Simulation summary

| formula | system | functional | remark | gallium-71 quadrupolar coupling C_Q [MHz] |
|---|---|---|---|---|
| a-InGaZnO₄ (low density, 5.24 g/cc) | Ga atom (bonded to 4 O; 3.24 Å from the defect) at interstitial H (charge -1; as a hydroxyl; nearest metals Zn at 2.4 Å, In at 2.6 Å, In at 3.0 Å, Ga at 3.2 Å and Ga at 3.2 Å) | LAK on r2SCAN geometries | such values missed their lab check; a learned potential made the glass; metals trap two of the electrons, and in HSE06 such forms are almost never as stable as charge +1; includes a lasting rearrangement of the glass | 14.9 |